Simulation summary

* TiCoNiGa (#216): r2SCAN net spin moment 0.50 μB/atom
* SrAg₂IrCl₈ (#10): r2SCAN+rVV10 net spin moment 0.00 μB/atom
* Ti₆Pt₅Cu (#12): r2SCAN net spin moment 0.00 μB/atom
* La₃Cu₂In₄ (#12): r2SCAN net spin moment 0.07 μB/atom
* CaEu₂AsBr₃ (#123): r2SCAN+rVV10 net spin moment 2.00 μB/atom
* BaCo(SeO₃)₂ (#15): r2SCAN+U net spin moment 0.00 μB/atom
* In₂AlCrS₆ (#15): r2SCAN net spin moment 0.00 μB/atom
* Tl₃Cr₂Cl₇ (#139): r2SCAN+U+rVV10 net spin moment 0.67 μB/atom